Simulation summary

- Mg2La3Pt2AuIn (space group Amm2): DFT (r2SCAN) density of states N(E) averaged over approximately EF ± 0.4 eV 0.668 states/eV per atom
- discandium carbide (Sc2C) (space group P-3m1), N(C), site fraction 1/9: hybrid DFT (HSE06) density of states N(E) averaged over approximately EF ± 0.4 eV 0.580 states/eV per atom
- nickel monotelluride (NiTe) (space group R3m), Se(Te), site fraction 1/15: DFT (r2SCAN) density of states N(E) averaged over approximately EF ± 0.4 eV 0.522 states/eV per atom
- titanium trisulphide (TiS3) (space group Cmcm), nanosheet, 1 monolayer: rVV10 VBM depth below vacuum 5.56 eV
- (001) Ti2Te surface (space group I4/mmm), 13.1-Å-thick slab: HISS (remark: doubtful: it includes the strain energy of another functional's geometry) specific surface energy 2.26 J/m^2
- alpha-cristobalite germanium(IV) oxide, Pd(Ge), site fraction 1/8: hybrid DFT (HSE06) a-axis lattice constant 5.080 angstrom, cell parameter along the c axis 7.601 angstrom, mean distance between the dopant and its 4 nearest neighbours 1.891 angstrom, relative change in volume per atom 3.463 %
- Ti2Ni (space group Fd-3m): HSE12 density of states N(E) averaged over approximately EF ± 0.4 eV 0.227 states/eV per atom
- AlB2P3 (space group P3m1), Se(P) (site 4 of 6), site fraction 1/18: DFT (r2SCAN) substitutional energy 0.92 eV